We ran PBEsol on SrLaIr [P3m1, trigonal] (remark: doubtful) and found that its mean Fermi speed is 3.308 10⁵ m/s and its c-axis Drude plasma frequency is 2.311 eV.

When Ti₂ZrC [C2/m, monoclinic] is calculated with HSE06 (remark: doubtful), the mean Fermi speed is 2.661 10⁵ m/s.

When Mg2LiNi [P4/mmm] is calculated with TPSS (remark: doubtful), the mean Fermi speed is 4.939 10⁵ m/s.

We ran r2SCAN on FePdPt2 [P4/mmm] (-1.5% uniaxial strain along [110]) (remark: doubtful) and found that its mean Fermi speed is 3.940 10⁵ m/s and its spin polarization near the Fermi level is -45.91 %.

We ran HSE06 on Zr₂RuZn [P4/mmm, tetragonal] (remark: doubtful) and found that its mean Fermi speed is 4.049 10⁵ m/s.

When LaTi₃ [P6̄m2, hexagonal] is calculated with PBEsol (remark: doubtful), the mean Fermi speed is 2.256 10⁵ m/s.

We ran r2SCAN on L12 Pd₃Cu (remark: doubtful) and found that its mean Fermi speed is 3.343 10⁵ m/s.

We ran HSE12s on MoGeO2 [R-3m] (-1% uniaxial strain along [11-20]) and found that its mean Fermi speed is 7.282 10⁵ m/s, its elastic strain energy is 0.887 meV/atom and its applied uniaxial stress (σ > 0 for tension) is -2.145 GPa.

We ran PBEsol on CrB-type ZrAl [Cmcm] (remark: doubtful) and found that its mean Fermi speed is 3.818 10⁵ m/s.

When In₃Ge [I4/mmm, tetragonal] (constrained to the In₃Sn lattice) is calculated with LDA, the mean Fermi speed is 10.46 10⁵ m/s.

When NiAg2In [I4/mmm] is calculated with HISS (remark: doubtful), the mean Fermi speed is 12.29 10⁵ m/s.

When MoNi₂Al [P4/mmm, tetragonal] is calculated with r2SCAN+SOC (remark: doubtful), the mean Fermi speed is 3.464 10⁵ m/s.

When WMoIrAl [Pmmm, orthorhombic] is calculated with LDA (remark: doubtful), the mean Fermi speed is 3.894 10⁵ m/s.

When InSnSb [P3m1] (-0.75% uniaxial strain along [0001]) is calculated with HSEsol+SOC (remark: doubtful), the mean Fermi speed is 10.22 10⁵ m/s.

When Ca₂CuIn [P4/mmm, tetragonal] (constrained to the Ca₂AgIn lattice) is calculated with r2SCAN (remark: doubtful), the mean Fermi speed is 5.118 10⁵ m/s.

When ScZrRuAu [P4mm, tetragonal] (constrained to the ScZrRuRh lattice) is calculated with r2SCAN (remark: doubtful), the mean Fermi speed is 4.516 10⁵ m/s.